DFT results

r2SCAN run on Y4GaS3 [I4/mmm], spin-orbit: if heavy finished: r2SCAN resistivity of a square wire of width 8 nm at room temperature, including any spin-orbit correction = 56.7 μΩ cm
r2SCAN, with independent particles run on Sc2SiS [R-3m, no. 166] finished: imaginary part of the film's refractive index at 365 nm = 1.84, 365 nm refractive index (RI) of the film = 2.29
r2SCAN+rVV10, without spin-orbit coupling run on CdPtTe2Cl2 [P-3m1, no. 164] finished: CBM effective mass = 0.62 m0
r2SCAN+U run on La3VO6 [Cmc21] finished: ΔH_f = -3.45 eV per atom
phonons alone in r2SCAN, at 300 K run on SrB3C3 [Pm-3n, no. 223] finished: electronic mean free path ℓ at room temperature calculated with r²SCAN = 3.6 nm
r2SCAN, with a whole hole run on (SF3)(BF4) [P2_12_12_1, no. 19], element: S, hole: whole finished: S K-edge E_0 (first inflection, FCH) = 2477.6 eV, position of the first S K-edge XANES peak (full core hole) = 2478.0 eV, absorption cross-section at the first S K-edge peak with a full core hole = 1.402 Mb, position of the sulfur K-edge absorption maximum in the full core-hole (FCH) approximation = 2478.0 eV
HSE06, on the structure from r2SCAN, of the electrons alone, at long wavelengths run on Ti2Ta3V3O16 [P-1, no. 2] finished: refractive index = 2.329, Δn = 0.131
r2SCAN+rVV10 run on NaGa3SnP4 [P3m1, no. 156] finished: K_0 = 61 GPa
r2SCAN run on (100)-oriented NaZnSb surface [Pnma, no. 62] (remark: may be polar) finished: surface energy γ = 0.62 J/m2
r2SCAN run on Nb8V [I4/mmm] finished: average volume per atom = 17.6 Å^3/atom
HSE06 run on Si3BC3P [R3m, no. 160] finished: valence band complexity factor N_v*K* from HSE06 = 2.5, m_h* in the lightest direction (HSE06) = 0.47 m0, largest principal hole effective mass (HSE06) = 13.86 m0, HSE06 minimum direct VB1–VB2 splitting near the VBM = 0.03 eV, assured N_v*K* for holes (HSE06) = 2.5, assured HSE06 hole DOS effective mass = 1.29 m0
r2SCAN+rVV10 run on (11-2)-oriented TlI2 surface [P2_1/c, no. 14] finished: surface energy γ = 0.20 J/m2
r2SCAN run on Li2CuVSe2S2 [Pmn2_1, no. 31] finished: ΔH_f = -0.94 eV per atom
r2SCAN run on Mg4Hf3Zr9C3N13 [R3m] finished: net spin moment = 0.00 μB/atom
r2SCAN run on (10-11)-oriented MgBe5N4 surface [R3m, no. 160] (remark: may be polar) finished: surface energy γ = 1.77 J/m2
r2SCAN run on Ca2ScN2 [P-3m1] finished: modulus of elasticity in shear = 24 GPa, Young's modulus of elasticity = 63 GPa
r2SCAN+rVV10 run on (100)-oriented In4Bi3 surface [I-43d, no. 220] (remark: perhaps lowered by a distortion) finished: surface energy γ = 0.55 J/m2
r2SCAN run on (221)-oriented Ni2ZrAl surface [Fm-3m, no. 225], non-spin-polarized finished: electron work function = 3.60 eV
r2SCAN run on Si13Se2 [P-4m2, no. 115], carriers: holes, per-atom: 0.1 finished: superconducting critical temperature T_c at a hole concentration of 0.1 per atom in r2SCAN = 0.0 K, r2SCAN-based critical temperature for superconductivity in anisotropic theory under p-type doping of 0.1 holes per atom = 0.0 K, r2SCAN electron-phonon coupling constant λ at a doping of 0.1 holes per atom = 0.29, r2SCAN logarithmically averaged phonon energy ħω_log at a doping of 0.1 holes per atom = 18.5 meV
r2SCAN0 run on Na2Hf3O6(O2) [P2_1/m, no. 11] finished: ΔH_f = -2.97 eV per atom
r2SCAN+U run on MgNiPt2O6 [R3] finished: ΔH_f = -1.28 eV per atom
r2SCAN+rVV10 run on NbOCl [R3m, no. 160] finished: modulus of elasticity in shear = 45 GPa, Young's modulus of elasticity = 112 GPa
r2SCAN run on (100)-oriented HoPdGa surface [Pnma, no. 62] finished: surface energy γ = 1.41 J/m2
Boltzmann equation in r2SCAN run on Cu3Mg2SbO6 [R-3c, no. 167] finished: ratio of coherence conductivity κ_c to total lattice thermal conductivity κ_L at room temperature (BTE with the r2SCAN functional) = 2.78 %, max-to-min anisotropy ratio of the phonon thermal conductivity at room temperature from r²SCAN BTE calculations = 1.23, r2SCAN phonon thermal conductivity κ_ph in the direction of poorest heat conduction at room temperature = 14.4 W/mK, r2SCAN BTE mode-averaged phonon linewidth normalized by frequency at room temperature = 1.14 %, lattice thermal conductivity (κ_xx + κ_yy + κ_zz)/3 at room temperature (r2SCAN, BTE) = 15.47 W/mK
r2SCAN run on Ca2Mg6SnP6 [R-3, no. 148] finished: hole effective mass in the heaviest direction = 1.28 m0, energy separation between the highest and second-highest valence bands at the VBM k-point = 0.46 eV, smallest energy separation to the next band among states near the valence band maximum = 0.26 eV, abs(E_v↑ − E_v↓) = 0.00 eV
r2SCAN run on Sc4In4N [P4/mmm, no. 123] finished: K_0 = 85 GPa
r2SCAN's bands fitted to HSE06's (with spin-orbit coupling) run on CuZnAuSiTe4 [I-4, no. 82] finished: HSE06+SOC band gap of the bands used = 1.20 eV
Boltzmann equation in PET-MAD, on a structure that the potential relaxed and DFT didn't run on SrCu10O6 [P2_1/c, no. 14], temperature: 300 finished: average κ_L at room temperature (MLIP, BTE) = 1.07 W/mK, BTE-calculated κ_latt in the direction of easiest heat flow at room temperature (ML interatomic potential) = 1.26 W/mK, lowest principal lattice thermal conductivity (LTC) at room temperature from a phonon BTE calculation with a machine learning potential (MLP) = 0.96 W/mK, MLIP-based Boltzmann-transport lattice thermal conductivity anisotropy (highest/lowest direction) at room temperature = 1.31, mean lattice contribution to the thermal conductivity at room temperature with all elements monoisotopic (Boltzmann equation, machine-learnt potential) = 1.07 W/mK, average phonon linewidth-to-frequency ratio at room temperature from the Boltzmann transport equation with a machine-learned interatomic potential = 3.16 %
r2SCAN run on MgAlSiAs3 [C222_1, no. 20], temperature: 300 finished: maximum directional lattice thermal conductivity at room temperature from the Boltzmann transport equation with r2SCAN = 30.53 W/mK, mean κ_lat at room temperature with no phonon–isotope scattering (r2SCAN phonon BTE) = 27.48 W/mK, r2SCAN BTE 4ph share of heat-carrying phonon scattering at room temperature = 10.6 %, phonon mean free path at 50% cumulative lattice thermal conductivity at room temperature (BTE, r2SCAN) = 322.6 nm, r2SCAN phonon thermal conductivity in the a direction at room temperature from Boltzmann transport theory = 23.45 W/mK, lattice thermal conductivity along the b axis at room temperature (BTE, r2SCAN) = 27.80 W/mK
Boltzmann equation in PET-MAD, on a structure that the potential relaxed and DFT didn't run on Cu6Sc3In2AlO12 [P-31m], temperature: 300, grain: 50 finished: coherence fraction κ_C/κ_L at room temperature (MLIP, BTE) = 4.84 %, 4-phonon scattering normalised by total scattering for heat-transporting modes at room temperature (phonon Boltzmann equation, MLFF) = 12.4 %, phonon mean free path at 50% cumulative lattice thermal conductivity at room temperature (BTE, machine-learning potential) = 104.9 nm, κ_lat (a axis, 300 K, MLIP-BTE) = 14.45 W/mK, κ_ph,b (300 K, MLIP + BTE) = 14.45 W/mK, lattice thermal conductivity κ_L in the c direction at room temperature from the phonon BTE with a machine learning interatomic potential = 12.67 W/mK
HSE06 run on alpha-SrBr2 finished: computed energy band gap = 5.54 eV
r2SCAN+rVV10, without spin-orbit coupling, over all directions run on TlAgAlOF5 [Imma, no. 74] finished: CBM effective mass = 0.74 m0